First-principles data

- indium zinc oxide (amorphous, 1 In per 5 Zn), Zn atom (bonded to 4 O at 1.92 to 2.13 Å), defect-free quenched configuration #1: HSE06 on r2SCAN geometries (remark: such values missed their lab check; a learned potential made the glass) ⁶⁷Zn C_Q 30.7 MHz
- rutile TiO2 with 2 In for Ti and 2 Sb for Ti in 8 formula units, lowest arrangement found, stress-free, space group C2/m: r2SCAN+rVV10 (remark: not checked against measurements) ECoN(In) 6, maximum In displacement from the ideal position 0.00 Å, mean bond distance around Sb 1.985 Å, shortest Sb bond length 1.971 Å, ECoN(Sb) 6, maximum Sb displacement from the ideal position 0.00 Å
- 2H-WSe2, C replacing Se (C_Se): r2SCAN+rVV10 carbon Bader net charge at a total defect charge of 0 -1.11 e, carbon Bader net charge at a total defect charge of -1 -1.16 e
- abstraction reaction IrH(CO)4 + H → Ir(CO)4 + H2 in the gas phase: CCSD(T)//ωB97X-D3(BJ) (remark: the same calculation in ωB97M-V missed its lab check on activation energies; strong spin-orbit coupling is left out; its basis overbinds saddles with such heavy atoms, so the barrier is probably too low) activation enthalpy at 298 K relative to the separated reactants on the doublet surface 0.6 kJ/mol
- methylated amorphous SiO2 as a model for SiOCH, with 2.8 Si–CH3 nm⁻² and 1.4 OH nm⁻², reaction O-H* + Ru(C6H6)(chd) → O-Ru(chd)(C6H6·H)* (Ru(C6H6)(chd) = (benzene)(1,3-cyclohexadiene)ruthenium), 1.45 nm² supercell: rev-vdW-DF2//r2SCAN+rVV10 (remark: not checked against measurements; one patch of a glass that a learned potential made; the slab may have a lower form) reaction energy before product desorption, relative to the separated reactants 0.04 eV
- GaAs, B replacing Ga (B_Ga), 1 × 10²⁰ neutral defects per cubic centimeter: HSE06 (partly with r2SCAN force constants) + T-matrix and Boltzmann transport (remark: the same calculation in r2SCAN missed its lab check) lattice thermal conductivity at 300 K with defect scattering from the mass difference only 38.0 W/mK, κL (300 K, defect IFC perturbation only) 36.3 W/mK
- bare TiN(100), dicarbonyl(methylcyclopentadienyl)(nitrosyl)molybdenum adsorbed on a full inhibitor layer of acetylacetone (enol) (bound by Hacac → C5H7O2* + ½ H2; 3.4 per nm²), less one molecule per cell,, 1.78 nm² cell, gas at 10 Pa: transition-state theory on optB88-vdW//r2SCAN+rVV10 (remark: not checked against measurements; it binds more strongly between the inhibitors; with estimated vibrations) log10 of the equilibrium fractional coverage by the intact molecule at 250 °C, ignoring reactions -8.0
- the aqueous oxidation of the Ge-Ge bond of GeH3-GeH3 (a cluster model of germanium) by H2O2, 3 further explicit waters, etchant at 1 mol/L, one-step oxidation: r2SCAN-D4/SMD//B3LYP-D4 (remark: this method missed its lab check; B3LYP-D4 and ωB97M-V disagree, so the saddle may be misplaced; ωB97M-V's barriers for Ge and SiGe are far above those from measured etch rates) Gibbs free energy barrier at 25 °C (largest rise from the reactants or any preceding minimum) 113.6 kJ/mol, per-bond log10 TST rate (rate in s⁻¹) for 1 M etchant at T = 25 °C -7.1